Cs4SnGeSi2 (C2/c, monoclinic) / the study of doping limits (r2SCAN+rVV10, against HSE06's band edges) / Fermi-level limit for hole doping, measured upward from the top of the valence band: -0.19 eV / n-type dopability limit below the conduction-band minimum (CBM): -0.37 eV / max(n-type doping limit below CBM, p-type doping limit above VBM): -0.19 eV
intermetallic Lu2NiSn6 (1 3 1) surface (Cmmm, orthorhombic), spin polarisation off / r2SCAN meta-GGA / γ_surf: 0.88 J m⁻²
silver titanium tantalum sulfide Ag3TiTaS6 (P3, trigonal) / r2SCAN+rVV10 / volume: 20.8 Å^3/atom
hafnium nitride Hf8N (P2/m, monoclinic), (0 0 1)-oriented surface / r2SCAN meta-GGA / γ_surf: 1.95 J m⁻²
CrB-type YGe (Cmcm), (010) surface / r2SCAN meta-GGA (remark: on (010), next to Y) / r2SCAN H2* dissociation barrier: 0.46 eV / r2SCAN H2(g) dissociative chemisorption barrier: 0.3 eV / EFS(H2 dissociation, adjacent fragments, r²SCAN): -0.73 eV / ETS for H2 dissociation in r2SCAN: 0.30 eV
Zn3In2O6 (P21/m) / r2SCAN meta-GGA / volume: 12.5 Å^3/atom
gallium hafnium nitride GaHf6N3 (P21/m, monoclinic), (2 0 -1)-oriented surface / r2SCAN meta-GGA (remark: on (20−1), with the saddle 0.39 eV below the gas) / r2SCAN H2(g) dissociative chemisorption barrier: 0 eV
scandium iron silicide ScFe3Si2 (P6/mmm, hexagonal) / r2SCAN meta-GGA / net spin moment: 0.00 Bohr magnetons per atom
silver telluride AgTe (P-3m1, trigonal), (10-13)-oriented surface / r2SCAN+D4 / γ_surf: 0.11 J m⁻²
potassium copper selenide KCuSe2 (P4/mbm, tetragonal), (4 0 1)-oriented surface / r2SCAN meta-GGA (remark: perhaps lowered by a distortion) / γ_surf: 0.28 J m⁻²
perovskite CaHfO3 (0 1 0) surface / r2SCAN+rVV10 / γ_surf: 1.58 J m⁻²
rhodium aluminum boride Rh2AlB2 (Cmmm, orthorhombic) / r2SCAN meta-GGA / net spin moment: 0.00 Bohr magnetons per atom
Ba5Ge2N6 (C2/m, monoclinic) / r2SCAN+rVV10 / ρ_calc: 5.77 g/cm^3 / ΔE vs. competing phases: 72 meV/atom / cohesion energy: 4.41 eV/atom
indium gallium nitride In5Ga2N7 (P21, monoclinic) / r2SCAN meta-GGA / r2SCAN electronic dielectric constant: 7.60
MoGeSb (P4/nmm), (001) surface / DFT (PBEsol) / γ_surf: 0.66 J m⁻²
palladium zinc silicide Pd4Zn3Si (Im-3m, cubic), hydrogen in an interstitial position / r2SCAN meta-GGA / M_tot(host cell + one H atom) − M_tot(host cell): 0.00 μB